DFT results

orthorhombic TiNb₃Pd₈ (Immm); r²SCAN+SOC (remark: doubtful: it includes the strain energy of another functional's geometry); enthalpy of mixing ΔH_mix from the I4/mmm end members NbPd₂ and TiPd₂ -9.344 meV atom⁻¹
orthorhombic TiNbPd₄ (Cmmm); PET-MAD-S 1.6 (machine-learned potential) (remark: doubtful: the cell and its end members may not have kept one structure); enthalpy of mixing ΔH_mix from the I4/mmm end members NbPd₂ and TiPd₂ 7.099 meV atom⁻¹